Computed values

We ran LDA on K1 Na2 Te3 [No. 189] and found that its average DOS within approximately ±0.4 eV of the Fermi level is 0.432 states/eV per atom.

We ran RPBE on Co3NiSi8 [C2/m] and found that its average DOS within approximately ±0.4 eV of the Fermi level is 0.268 states/eV per atom.

We ran optB88-vdW on Si8 Ti3 W3 Zr2 [No. 25] (+1.5% axial strain in the [001] direction) and found that its average DOS within approximately ±0.4 eV of the Fermi level is 0.591 states/eV per atom.

When C5 Ge4 Si5 [No. 8] (-3.6% axial strain in the [100] direction) is calculated with TPSS, the average DOS within approximately ±0.4 eV of the Fermi level is 0.097 states/eV per atom.

When Nb1 Ni8 Ta3 [No. 156] is calculated with LDA, the average DOS within approximately ±0.4 eV of the Fermi level is 1.259 states/eV per atom.

When LiMnVF6 [P42nm] (-2.25% biaxial strain in the (110) plane) is calculated with PBEsol, the average DOS within approximately ±0.4 eV of the Fermi level is 0.447 states/eV per atom, the spin polarisation near the Fermi level is 100 %, the highest spin moment of any atom is 3.998 μ_B, the energy relative to the unstrained structure is 6.425 meV per atom and the mean in-plane normal stress in the tension-positive convention is -4.188 GPa.

When Cr4 Mg1 Ni1 O8 [No. 216] (+3.6% (111) biaxial strain, out-of-plane dimension fixed) is calculated with PBE (remark: doubtful), the average DOS within approximately ±0.4 eV of the Fermi level is 0.536 states/eV per atom and the spin polarisation near the Fermi level is 11.90 %.

When Fe2 Mn1 Ni6 Pt3 [No. 25] (+3.6% biaxial strain parallel to (100)) is calculated with PBEsol, the average DOS within approximately ±0.4 eV of the Fermi level is 0.815 states/eV per atom, the spin polarisation near the Fermi level is -37.16 %, the highest spin moment of any atom is 3.432 μ_B, the energy relative to the unstrained structure is 23.46 meV per atom and the mean in-plane normal stress in the tension-positive convention is 8.200 GPa.